transition-state theory on RPBE with r2SCAN+rVV10's prefactor gives a single Cu adatom on one layer of pseudomorphic W on Ta(110) (remark: not checked against measurements; the added element's arrangement is assumed) a rate per path of hopping in the easiest direction (25 °C) of 2.2e+07 s⁻¹, a rate per path of hopping in the easiest direction (100 °C) of 2.1e+08 s⁻¹, a rate per path of hopping in the easiest direction (250 °C) of 2.8e+09 s⁻¹ and a rate per path of hopping in the easiest direction (400 °C) of 1.2e+10 s⁻¹.

PBEsol ΔSCF on r2SCAN+rVV10 geometries gives an O atom (bonded to C, and to Zn of the surface; accepting an H bond from O) of intact adsorbed hexafluoroacetylacetone (enol) on bare amorphous InGaZnO4 (coverage 0.86 per nm²) (remark: its lab check passed, but had no case like this; one small patch, and a learned potential made the glass; at best metastable, as a reacted form is lower; a bond of the surface opens) a core-level O 1s binding energy (from the vacuum level of the adsorbate-free surface, calibrated to one measured line) of 538.02 eV and a core-level O 1s binding-energy shift (relative to the substrate's own line) of 1.93 eV.

HISS predicts that a Ge vacancy close to the interface of a Si0.5Ge0.5 epilayer pseudomorphically strained to Si(001) (3.5 Å into the Si0.5Ge0.5 from interface 1, at a site bonded to 2 Ge + 2 Si) (remark: one site in one model; a nearby site is lower; a lower state of another sort isn't counted; the same calculation in HSE06 missed its lab check) has a transition level above valence band of Si0.5Ge0.5 (0/-1) of 0.48 eV.

CCSD(T)//ωB97X-D3(BJ) predicts that the gas-phase dissociative electron attachment e⁻ + ZnMe(NEtMe) → ZnMe⁻ + NEtMe (remark: not checked against measurements) has a thermochemical threshold energy at 0 K of 2.40 eV.

r2SCAN predicts that an extra Ga atom in amorphous SiO2 (charge 0, mean over cells' lowest sites) (remark: not checked against measurements; a learned potential made the glass) has a solution energy (against bulk Ga) of 2.50 eV and a solution energy (against a free Ga atom) of -0.34 eV.

r2SCAN gives a free-standing (100) nanofilm (thickness 0.63 nm) of molybdenum in #229 (4 atomic layers, 300 K, current along [001], by projection on atomic spheres) (remark: magnetic here, unlike the bulk, perhaps spuriously; functionals differ widely on its moments) a share of the ballistic conductance (layer 1 from the top) of 34.7 % and a share of the ballistic conductance (layer 2 from the top) of 15.3 %.

LAK on r2SCAN geometries predicts that the O atom (of those within 4 Å) whose 1s level changes most at an O vacancy holding two H (charge 0) in amorphous In-Ga-Zn oxide (In:Ga:Zn = 4:1:1) (remark: such values missed their lab check; a learned potential made the glass; some sites include a lasting rearrangement of the glass) has a size of the quadrupole coupling C_Q of ¹⁷O (mean over 4 sites) of 3.46 MHz, a size of the quadrupole coupling C_Q of ¹⁷O (lowest of 4 sites) of 2.48 MHz, a size of the quadrupole coupling C_Q of ¹⁷O (highest of 4 sites) of 4.02 MHz and a scatter (1σ) of the size of the quadrupole coupling C_Q of ¹⁷O (over 4 sites) of 0.73 MHz.

rev-vdW-DF2 gives a 3-layer MoS2 nanosheet with mirror-symmetric AbA–BcB–AbA stacking (sites lettered from the bottom, anions in capitals, doped by two symmetric gates, carriers at 300 K, atoms held fixed) (remark: not checked against measurements) a share of the carriers on layer 1 from the bottom with 1×10¹³ electrons per cm² of 0.32, a share of the carriers on layer 2 from the bottom with 1×10¹³ electrons per cm² of 0.36, a share of the carriers on layer 3 from the bottom with 1×10¹³ electrons per cm² of 0.32, a share of the carriers on layer 1 from the bottom with 3×10¹³ electrons per cm² of 0.34, a share of the carriers on layer 2 from the bottom with 3×10¹³ electrons per cm² of 0.31 and a share of the carriers on layer 3 from the bottom with 3×10¹³ electrons per cm² of 0.34.